Calculations on the vacancy–yttrium complex (V_O–Y_Al) in alpha-aluminum(III) oxide (#167) (charge -1, spin 1/2, about C1 symmetry, nucleus: Al with 5 O at 1.87 to 2.05 Å, 3.03 Å from the atom with the most spin) with DD-PBE0 on HSE06 geometries (remark: the isotropic part lacks core polarization) yield an isotropic component of the aluminum-27 hyperfine interaction of -92.7 MHz and an axial part b of the aluminum-27 hyperfine interaction (A∥ = A_iso + 2b) of -3.66 MHz.